First-principles data

(001)-oriented CrAsSe surface (P213), d_slab = 12.1 Å / HSE06 / electron affinity: 4.49 eV
SnTe (stannous telluride) (Pnma), two-dimensional structure, 2L / r²SCAN / electron affinity: 3.51 eV; vs experiment: SnTe (cubic, Fm-3m): electron affinity 4.5 eV (298 K)
(001)-oriented MoSn2O6 surface (P42/mnm), d_slab = 9.7 Å / HSE06 (remark: doubtful: this k-mesh is coarse for a metal) / electron affinity: 4.03 eV
CuH (cuprous hydride) (P63mc), (11-20) surface plane, d_slab = 7.1 Å / rSCAN / electron affinity: 3.69 eV
(100)-oriented SiGe surface (C2), hydrogen-terminated film, 7.9 Å thick / MS-PBEl / electron affinity: 3.09 eV
In2Te3 (indium sesquitelluride), two-dimensional structure / HSE12 (remark: doubtful) / electron affinity: 3.78 eV
BiSbS2I2 (Pmn21), two-dimensional structure, number of layers: 1 / r²SCAN+D3(BJ) / electron affinity: 3.88 eV
Sn2TeS6 (P-31m), two-dimensional structure, 4L / rev-vdW-DF2 / electron affinity: 5.19 eV
Ti2TeSe6, vanadium dopant on a tellurium site in a sheet, site fraction 1/5 / HISS (remark: doubtful) / electron affinity: 6.13 eV
(11-20)-oriented CdZnSe2 surface (R3m), d_slab = 10.3 Å / r²SCAN / electron affinity: 4.08 eV
(100)-oriented LiMgBN2 surface (I-4m2), d_slab = 3.8 Å / HSE06 / electron affinity: 1.86 eV
(110)-oriented MgHN surface (Ama2), d_slab = 3.5 Å / HISS / electron affinity: 1.94 eV
(100)-oriented Pb2SeTe surface (I41/amd), d_slab = 15.7 Å / GGA-PBEsol / electron affinity: 3.97 eV
K4MgCdSn2 (P-6m2), (11-20) surface, 5.2 Å film / r²SCAN / electron affinity: 2.00 eV
ZnTe (zinc telluride) (P6422), (11-20) surface plane, d_slab = 11.4 Å / HSE06 / electron affinity: 4.09 eV; vs experiment: ZnTe (cubic, F-43m): electron affinity 3.5 eV
AgAlS2 (silver thioaluminate) (Pna21), (010) surface plane, d_slab = 3.9 Å / HISS / electron affinity: 3.03 eV
(100)-oriented Cd4HgSe5 surface (I-4m2), d_slab = 6.5 Å / HSEsol / electron affinity: 4.11 eV
CdSnGe2O6 (C2/c), (001) surface, 10.5 Å film / SG4 / electron affinity: 3.84 eV
Na4InBr5 (I4/m), (100) surface, 19.2 Å film / sX-LDA / electron affinity: 2.13 eV
(101)-oriented Cs2VCl4Br2 surface (I4/mmm), d_slab = 11.9 Å / HSE12s / electron affinity: 4.86 eV
(100)-oriented α-yttrium sulfofluoride surface, d_slab = 3.7 Å / GGA-PBEsol / electron affinity: 3.33 eV
(001)-oriented TiSnS4 surface (P21/c), d_slab = 9.1 Å / HSE06 / electron affinity: 4.96 eV
(100)-oriented KNa2VO4 surface (I-42m), d_slab = 5.7 Å / GGA-PBEsol / electron affinity: 2.18 eV
(001)-oriented FeTeO3F surface (P21/c), d_slab = 12.3 Å / r²SCAN+rVV10 (remark: not the ground state) / electron affinity: 4.90 eV